Simulation summary

Pd substituting for Rh (14-fold site) in Sc3RhPt3 (space group R-3) (1 in 4) was studied in v2-sregTM, where its density of electronic states g(E) within roughly 0.4 eV on either side of the Fermi level equals 0.497 states/eV per atom.
Within DFT (LDA), Al incorporated on the Cd sublattice (Al_Cd) in CdNa₆Ge₂ (space group #12) (site fraction 1/4) is found to have a density of electronic states g(E) within roughly 0.4 eV on either side of the Fermi level of 0.229 states/eV per atom.
Sr4Pd3Au5Sn2Ge6 (space group Fmm2) was studied in r2SCAN+SOC, where its density of electronic states g(E) within roughly 0.4 eV on either side of the Fermi level equals 0.434 states/eV per atom.
Ge incorporated on the Ru sublattice (Ge_Ru) in Al₃Ru₂ (space group #139) (site fraction 1/10) was studied in DFT (LDA), where its density of electronic states g(E) within roughly 0.4 eV on either side of the Fermi level equals 0.319 states/eV per atom.
N incorporated on the O sublattice (N_O) in InBa₃O (space group #221) (12.5% N-doped) was studied in DFT-r2SCAN, where its density of electronic states g(E) within roughly 0.4 eV on either side of the Fermi level equals 0.778 states/eV per atom.
Within r2SCAN+D3(BJ)-ATM+SOC, Hf incorporated on the In sublattice (Hf_In) in CuAl2-type In₂Ag (site fraction 1/16) is found to have a density of electronic states g(E) within roughly 0.4 eV on either side of the Fermi level of 0.405 states/eV per atom.
Within DFT-HSE06, Cd incorporated on the Pd sublattice (Cd_Pd) in AlAu₄Pd (space group #38) (site fraction 1/6) is found to have a density of electronic states g(E) within roughly 0.4 eV on either side of the Fermi level of 0.286 states/eV per atom.
Within optB88-vdW, L12 SnNi₃ is found to have a density of electronic states g(E) within roughly 0.4 eV on either side of the Fermi level of 0.835 states/eV per atom.